DFT results

cubic As1 Fe4 Si3 W4 [P-43m], temperature: 300
functional: Boltzmann equation in r²SCAN
remark: without scattering by electrons; metallic, and in good metals electrons carry most of the heat; the lattice part leaves out scattering by electrons, so may be too high
lattice thermal conductivity (κxx + κyy + κzz)/3 at room temperature (r2SCAN, BTE): 29.05 W m-1 K-1
smallest eigenvalue of the κL tensor at room temperature (r2SCAN-BTE): 29.05 W m-1 K-1
κph anisotropy ratio (max/min, 300 K, r2SCAN-BTE): 1.00

hexagonal Pd3 Tl1 [P6_3/mmc], temperature: 300
functional: Boltzmann equation in r²SCAN
remark: without scattering by electrons; metallic, and in good metals electrons carry most of the heat; the lattice part leaves out scattering by electrons, so may be too high
lattice thermal conductivity (κxx + κyy + κzz)/3 at room temperature (r2SCAN, BTE): 2.24 W m-1 K-1
smallest eigenvalue of the κL tensor at room temperature (r2SCAN-BTE): 2.03 W m-1 K-1
κph anisotropy ratio (max/min, 300 K, r2SCAN-BTE): 1.31

SrCaGe [Pnma], temperature: 300
functional: Boltzmann equation in r²SCAN
lattice thermal conductivity (κxx + κyy + κzz)/3 at room temperature (r2SCAN, BTE): 1.81 W m-1 K-1
smallest eigenvalue of the κL tensor at room temperature (r2SCAN-BTE): 1.67 W m-1 K-1
κph anisotropy ratio (max/min, 300 K, r2SCAN-BTE): 1.13
r2SCAN Boltzmann-equation mean phonon linewidth relative to frequency at room temperature: 1.55 %
off-diagonal share of the lattice thermal conductivity at room temperature from r2SCAN Boltzmann transport: 7.65 %

V3Mn2Fe [P-3m1], temperature: 300
functional: Boltzmann equation in r²SCAN
remark: without scattering by electrons or spins; metallic, and in good metals electrons carry most of the heat; the lattice part leaves out scattering by electrons, so may be too high
lattice thermal conductivity (κxx + κyy + κzz)/3 at room temperature (r2SCAN, BTE): 72.93 W m-1 K-1
smallest eigenvalue of the κL tensor at room temperature (r2SCAN-BTE): 71.89 W m-1 K-1
κph anisotropy ratio (max/min, 300 K, r2SCAN-BTE): 1.04